DFT results

Calculations on a (01-11) slab of Nb2C (niobium subcarbide) in P-3m1 with the study of adsorption in BEEF-vdW (on RPBE's structures) yield a BEEF-vdW ensemble spread of the H* binding energy of 0.07 eV, a BEEF-vdW uncertainty in the adsorption energy of OH of 0.28 eV and a BEEF-vdW error estimate for the adsorption energy of H relative to that of OH of 0.23 eV.

With r2SCAN+rVV10, we obtain for LaBiSe (lanthanum bismuth selenide) in P4/nmm a volume per atom of 29 Å³/atom.